Li3AgSe2 (space group R-3m, rhombohedral) was studied in PBE, where its lowest optical phonon at the zone centre (negative if imaginary) equals -53.84 cm⁻¹.

Cu2Tl2Cl3Br3 (space group Cm, monoclinic) was studied in LDA, where its lowest optical phonon at the zone centre (negative if imaginary) equals 28.86 cm⁻¹.

InScN2 (space group P4/mmm, tetragonal) was studied in optB88-vdW, where its lowest optical phonon at the zone centre (negative if imaginary) equals 143.1 cm⁻¹.

Zn4ScNaAs4 (space group P2/m, monoclinic) was studied in r2SCAN, where its lowest optical phonon at the zone centre (negative if imaginary) equals 64.69 cm⁻¹.

Within PBEsol, Au2Sc (space group I4/mmm, tetragonal) is found to have a lowest optical phonon at the zone centre (negative if imaginary) of 98.87 cm⁻¹.

Within MACE-MPA-0 (machine-learned potential), TiSiC2 (space group P3m1, trigonal) (-0.8% biaxial strain in the (11-20) plane) is found to have a lowest optical phonon at the zone centre (negative if imaginary) of 189.4 cm⁻¹.

Within r2SCAN, Sr3Si2Sb4 (space group C2/c, monoclinic) is found to have a lowest optical phonon at the zone centre (negative if imaginary) of 39.06 cm⁻¹.

MgAgAs-type SnAuLu (at 2 GPa) was studied in PBE, where its lowest optical phonon at the zone centre (negative if imaginary) equals 130.0 cm⁻¹.